Computed values

| Crystal | Symmetry | Case | Theory | Result |
|---|---|---|---|---|
| Sc2AuAl3 | P63/mmc | - | DFT (PBEsol) | volume 17.6 Å³/atom |
| TaW4 | I4/m | (100) surface, 14.2 Å film | r2SCAN meta-GGA | surface energy 3.86 J/m2 |
| TaW3S3Se5 | Pm | - | GFN1-xTB (tight binding) | density of states within about 0.4 eV of the Fermi level 0.394 states/eV per atom |
| ordered Cs0.5Li0.5I | P4/nmm | (001) face, film 10.5 angstroms in thickness | HISS | calculated smallest direct gap 5.252 eV |
| K2NaSbO4 | I-4 | (100) face, film 12.2 angstroms in thickness | HSE06 hybrid DFT | calculated smallest direct gap 4.268 eV |
| In2Ga2PAs3 | Cmm2 | Cd_In defect, sublattice concentration 1/8 | DFT (PBEsol) | calculated gap between filled and empty levels 0.000 eV |
| Zr6Mn7 | R-3m | - | MACE-MPA-0 (machine-learned potential) | bulk modulus 96 GPa |
| Sr3IrN3 | P63/m | (0001) face, film 13.1 angstroms in thickness | PET-MAD-S 1.6 (machine-learned potential) | surface energy 0.72 J/m2 |